Calculated properties

KAgY2F8 (Pmmm, #47) was studied in HSE06 hybrid DFT, where its theoretical band gap equals 5.5 eV. Within r2SCAN meta-GGA, HfRhAu2 (Cmcm) is found to have a theoretical band gap of 0.0 eV. Within r2SCAN meta-GGA, AuCd3 (P6_3cm, #185) is found to have a theoretical band gap of 0.0 eV. Within HSE06 hybrid DFT, MnFeO(BO3) (Pnma, #62) is found to have a theoretical band gap of 1.5 eV. SrTb2S4 (Pnma) was studied in HSE06 hybrid DFT (remark: 4f levels left out), where its theoretical band gap equals 2.7 eV. As measured, it has a band gap of 2.88 eV (orthorhombic). Within HSE06 hybrid DFT, BeSb2F12 (P1, #1) is found to have a theoretical band gap of 7.0 eV. Within r2SCAN meta-GGA, Zn3In2Ga4 (Fmmm, #69) is found to have a theoretical band gap of 0.0 eV. Within HSE06 hybrid DFT, divanadium trisulfide (P-1, #2) is found to have a theoretical band gap of 0.3 eV. Within HSE06 hybrid DFT, YH2Br (R-3m, #166) is found to have a theoretical band gap of 2.4 eV. Within HSE06 hybrid DFT, RbCO2N4 (C2/c, #15) is found to have a theoretical band gap of 2.5 eV. Within r²SCAN+rVV10, Li2CaRuCl8 (P-1) is found to have a theoretical band gap of 0.6 eV. Within HSE06 hybrid DFT, NiNpMoO6 (P-31c, #163) is found to have a theoretical band gap of 1.0 eV. ordered YSe0.75S0.25 (Cmmm, #65) was studied in HSE06 hybrid DFT, where its theoretical band gap equals 0.0 eV. BaInIrO6 (P312, #149) was studied in HSE06 hybrid DFT, where its theoretical band gap equals 0.9 eV. SrZnSbI (R-3m) was studied in r²SCAN+rVV10, where its theoretical band gap equals 0.2 eV. Within HSE06 hybrid DFT, Ba2MnNbS6 (Fm-3m, #225) is found to have a theoretical band gap of 0.0 eV. ZnAl14Si (Amm2, #38) was studied in r2SCAN meta-GGA, where its theoretical band gap equals 0.0 eV. Within r²SCAN+rVV10, RbTlAu2I4 (I222, #23) is found to have a theoretical band gap of 2.5 eV. Within HSE06 hybrid DFT, Fr2US3 (C2/m) is found to have a theoretical band gap of 2.5 eV. Within HSE06 hybrid DFT, NaGaP (C2/m) is found to have a theoretical band gap of 1.1 eV. Sr2ZnReO6 (P2_1/c, #14) was studied in HSE06 hybrid DFT, where its theoretical band gap equals 1.2 eV. Ca6NpO8 (Fm-3m, #225) was studied in r²SCAN+U, where its theoretical band gap equals 2.3 eV. Within HSE06 hybrid DFT, Ag2GeSbS4 (Pmn2_1, #31) is found to have a theoretical band gap of 0.0 eV. La3Au5 (Fdd2) was studied in r2SCAN meta-GGA, where its theoretical band gap equals 0.0 eV. YAgSn (P4/nmm, #129) was studied in HSE06 hybrid DFT, where its theoretical band gap equals 0.0 eV. Within r2SCAN meta-GGA, Sr3Ta2O7 (I4/mmm, #139) is found to have a theoretical band gap of 0.0 eV. GaRuSbO6 (P4_2nm, #102) was studied in HSE06 hybrid DFT, where its theoretical band gap equals 2.3 eV. Cu2GaS3 (Cc) was studied in HSE06 hybrid DFT, where its theoretical band gap equals 0.0 eV. Within HSE06 hybrid DFT, Rb4Tb3BiS8 (R-3m) (remark: 4f levels left out) is found to have a theoretical band gap of 3.1 eV. francisite-type BiCu3O2(SeO3)2I was studied in HSE06 hybrid DFT, where its theoretical band gap equals 2.4 eV. Ba3DyPu2O9 (P-3m1, #164) was studied in HSE06 hybrid DFT (remark: 4f levels left out), where its theoretical band gap equals 1.1 eV. Within HSE06 hybrid DFT, Rb2CuClF3 (Aea2) is found to have a theoretical band gap of 4.6 eV.